Computed values

Q: What does r2SCAN+SOC give for KNbH2Cl8 (No. 2)?
A: The valence-band spin splitting is 0.00 meV, the linear spin-splitting coefficient for holes is 0.00 eV Å, the SOC-induced conduction-band spin splitting is 0.00 meV and the k-linear conduction-band spin-splitting coefficient is 0.00 eV Å.

Q: What does r2SCAN+SOC give for ordered Rb0.5K0.5MgAs (No. 99)?
A: The valence-band spin splitting is 0.00 meV and the SOC-induced conduction-band spin splitting is 0.00 meV.

Q: What does r2SCAN+SOC give for C9H7NaO7 (No. 2)?
A: The valence-band spin splitting is 0.00 meV, the linear spin-splitting coefficient for holes is 0.00 eV Å, the SOC-induced conduction-band spin splitting is 0.00 meV and the k-linear conduction-band spin-splitting coefficient is 0.00 eV Å.

Q: What does r2SCAN+SOC give for C6H20Br2N2O2 (No. 2)?
A: The valence-band spin splitting is 0.00 meV, the linear spin-splitting coefficient for holes is 0.00 eV Å, the SOC-induced conduction-band spin splitting is 0.00 meV and the k-linear conduction-band spin-splitting coefficient is 0.00 eV Å.

Q: What does r2SCAN+SOC give for K2Se2O7 (No. 15)?
A: The valence-band spin splitting is 0.00 meV, the linear spin-splitting coefficient for holes is 0.00 eV Å, the SOC-induced conduction-band spin splitting is 0.00 meV and the k-linear conduction-band spin-splitting coefficient is 0.00 eV Å.

Q: What does r2SCAN+SOC give for CsRbPtH2 (R3m)?
A: The valence-band spin splitting is 130 meV and the SOC-induced conduction-band spin splitting is 16 meV.

Q: What does r2SCAN+SOC give for Ca[B(OH)4]2 (P-1)?
A: The valence-band spin splitting is 0.00 meV, the linear spin-splitting coefficient for holes is 0.00 eV Å, the SOC-induced conduction-band spin splitting is 0.00 meV and the k-linear conduction-band spin-splitting coefficient is 0.00 eV Å.

Q: What does r2SCAN+SOC give for SrCaMgBi2 (No. 36)?
A: The valence-band spin splitting is 20 meV, the linear spin-splitting coefficient for holes is 0.63 eV Å, the SOC-induced conduction-band spin splitting is 0.00 meV and the k-linear conduction-band spin-splitting coefficient is 0.26 eV Å.

Task: estimate the r2SCAN+SOC result for C24H24I2S2Si2 (No. 2).
Answer: valence-band spin splitting 0.00 meV, linear spin-splitting coefficient for holes 0.00 eV Å, SOC-induced conduction-band spin splitting 0.00 meV and k-linear conduction-band spin-splitting coefficient 0.00 eV Å

Q: What does r2SCAN+SOC give for Cs2CaTa6Cl18 (No. 148)?
A: The valence-band spin splitting is 0.00 meV, the linear spin-splitting coefficient for holes is 0.00 eV Å, the SOC-induced conduction-band spin splitting is 0.00 meV and the k-linear conduction-band spin-splitting coefficient is 0.00 eV Å.

Q: What does r2SCAN+SOC give for Li3CuV4O12 (No. 5)?
A: The valence-band spin splitting is 2 meV and the SOC-induced conduction-band spin splitting is 8 meV.

Q: What does r2SCAN+SOC give for (C6H8N2)(C6I2F4) (No. 2)?
A: The valence-band spin splitting is 0.00 meV, the linear spin-splitting coefficient for holes is 0.00 eV Å, the SOC-induced conduction-band spin splitting is 0.00 meV and the k-linear conduction-band spin-splitting coefficient is 0.00 eV Å.

Q: What does r2SCAN+SOC give for K2LiCuH4 (No. 70)?
A: The valence-band spin splitting is 0.00 meV, the linear spin-splitting coefficient for holes is 0.00 eV Å, the SOC-induced conduction-band spin splitting is 0.00 meV and the k-linear conduction-band spin-splitting coefficient is 0.00 eV Å.

Q: What does r2SCAN+SOC give for diamminecadmium chloride (Cd(NH3)2Cl2) (No. 12)?
A: The valence-band spin splitting is 0.00 meV, the linear spin-splitting coefficient for holes is 0.00 eV Å, the SOC-induced conduction-band spin splitting is 0.00 meV and the k-linear conduction-band spin-splitting coefficient is 0.00 eV Å.

Q: What does r2SCAN+SOC give for FrK5Br6 (C2/m)?
A: The valence-band spin splitting is 0.00 meV, the linear spin-splitting coefficient for holes is 0.00 eV Å, the SOC-induced conduction-band spin splitting is 0.00 meV and the k-linear conduction-band spin-splitting coefficient is 0.00 eV Å.

Q: What does r2SCAN+SOC give for Pd2As2O7 (C2/m)?
A: The valence-band spin splitting is 0.00 meV, the linear spin-splitting coefficient for holes is 0.00 eV Å, the SOC-induced conduction-band spin splitting is 0.00 meV and the k-linear conduction-band spin-splitting coefficient is 0.00 eV Å.